First-principles data

Compound, Symmetry, System, Functional, Remark, Result
CuClI, P-1, "(100) surface, 12.0 Å thick film", HSE06, "doubtful: the run may have ended in a false, metastable or unconverged electronic or spin state", density of states within about 0.2 eV of the Fermi energy 0.702 states/eV per atom
LuCu2Si2, I4/mmm, -, PBEsol+D3, -, density of states within about 0.2 eV of the Fermi energy 0.208 states/eV per atom
Ti2TaNi, P4/mmm, -, WC, -, density of states within about 0.2 eV of the Fermi energy 0.916 states/eV per atom; average band velocity magnitude at EF 2.482 10⁵ m/s
TiPt2Ga, P63/mmc, "(10-10) surface, 3.6 Å thick film", PBEsol, -, density of states within about 0.2 eV of the Fermi energy 1.147 states/eV per atom
HfTa4Si3, I4/mcm, "(101) surface, 4.5 Å thick film", optB88-vdW, -, density of states within about 0.2 eV of the Fermi energy 0.698 states/eV per atom
PtTe, -, "(101)-oriented slab, roughly 14 angstroms thick", PBEsol, -, density of states within about 0.2 eV of the Fermi energy 0.112 states/eV per atom
LaPtAuGa2, P4/nmm, "(110) surface, 6.6 Å thick film", PBEsol, -, density of states within about 0.2 eV of the Fermi energy 0.729 states/eV per atom
YbAl3, Pm-3m, "(311) surface, 7.6 Å film", MS-B86bl, -, density of states within about 0.2 eV of the Fermi energy 0.409 states/eV per atom
Ca6AgGa5, Cmmm, "(010) surface, 23.0 Å film", PBEsol, -, density of states within about 0.2 eV of the Fermi energy 0.605 states/eV per atom
NbW3Mo2, P4/mmm, "(101) surface, 12.0 Å thick film", WC, -, density of states within about 0.2 eV of the Fermi energy 0.666 states/eV per atom
HfZr2, P6/mmm, "(10-11) surface, 10.0 Å thick film", HSE12s+SOC, -, density of states within about 0.2 eV of the Fermi energy 1.085 states/eV per atom
RhNi3, I4/mmm, "(100) surface, 3.5 Å thick film", PBEsol+SOC, -, density of states within about 0.2 eV of the Fermi energy 1.758 states/eV per atom; max. atomic spin moment ms 0.880 μ_B; maximum magnitude of the site-projected orbital moment 0.063 μ_B
PtIn4, P4/nbm, "(101) surface, 4.3 Å thick film", PBEsol, doubtful, density of states within about 0.2 eV of the Fermi energy 0.485 states/eV per atom
Pd2Ni6N, Fm-3m, "(111) surface, 16.9 Å thick film", MGGAC, -, density of states within about 0.2 eV of the Fermi energy 1.233 states/eV per atom
Ta3W2Mo, P2/m, -, r²SCAN, -, density of states within about 0.2 eV of the Fermi energy 0.711 states/eV per atom
YSc2PtGa3Ge2, Amm2, "(010) surface, 17.8 Å film", r²SCAN, -, density of states within about 0.2 eV of the Fermi energy 0.322 states/eV per atom